Computed values

Task: estimate the r²SCAN+rVV10 on rescaled rev-vdW-DF2 geometries result for Mg substituted for one Si atom 5.1 Å below the Si-terminated C49-TiSi2(021) surface (a shortest, c intermediate, b longest axis) (remark: the same calculation in rev-vdW-DF2 missed its lab check on pure metals; the real surface would probably be partly covered by its own adatoms).
Answer: formation energy of substitutional Mg on the Si site (referenced to the elemental solids) 1.17 eV

Task: estimate the BEEF-vdW on rescaled rev-vdW-DF2 geometries result for one Sc dopant at a first-layer Cu lattice site of the Cu(111) slab (remark: the same calculation in rev-vdW-DF2 missed its lab check on pure metals).
Answer: formation energy of substitutional Sc on the Cu site (referenced to the elemental solids) -0.49 eV and energy change on moving the impurity to this site from an equivalent site 4.1 Å below the surface -0.25 eV

Q: What does BEEF-vdW on rescaled rev-vdW-DF2 geometries give for the Nb_Ni defect 1.4 Å beneath the Al-terminated (100) surface of NiAl (remark: the same calculation in rev-vdW-DF2 missed its lab check on pure metals; the clean slab may be magnetic; metastable, as a structure with a displaced host atom lies lower)?
A: The Nb_Ni defect formation energy (μ_Nb from solid Nb, μ_Ni from ferromagnetic bulk Ni) is 1.48 eV.

Task: estimate the rev-vdW-DF2 result for As in place of one Ti atom 1.1 Å below the Si/Ti-terminated Ti5Si3(0001) surface (As relaxes off the site) (remark: this method missed its lab check on pure metals).
Answer: ΔE for host + AsH3(g) → host with As in place of one Ti + 3/2 H2(g) + Ti(s) 0.75 eV and energy change on moving the impurity to this site from an equivalent site 3.8 Å below the surface -0.69 eV

Task: estimate the DFT-r2SCAN result for Pd_W substitutional defect in amorphous W4N (average over sites) (remark: not checked against measurements; a learned potential made the glass).
Answer: substitution energy relative to bulk Pd and bulk W 0.30 eV

Q: What does RPBE on rescaled rev-vdW-DF2 geometries give for Ti-substituted ZrSi2(021) (Si-terminated, one Si → Ti, site depth 0.4 Å) (c < a < b setting, Ti moves off the lattice site on relaxation) (remark: the same calculation in rev-vdW-DF2 missed its lab check on pure metals)?
A: The formation energy of substitutional Ti on the Si site (referenced to the elemental solids) is 1.33 eV and the energy change on moving the impurity to this site from an equivalent site 5.3 Å below the surface is -0.47 eV.

Task: estimate the BEEF-vdW on rescaled rev-vdW-DF2 geometries result for Sc in place of one Si atom 0.6 Å below the Co/Si-terminated CoSi(100) surface (remark: the same calculation in rev-vdW-DF2 missed its lab check on pure metals; the clean slab may be magnetic).
Answer: formation energy of substitutional Sc on the Si site (referenced to the elemental solids) -0.05 eV

Q: What does DFT-r2SCAN give for In on Ti's site in amorphous Ru50Ti50 (mean over sites) (remark: not checked against measurements; a learned potential made the glass; only 1 site gave a value)?
A: The substitution energy relative to bulk In and bulk Ti is 1.00 eV.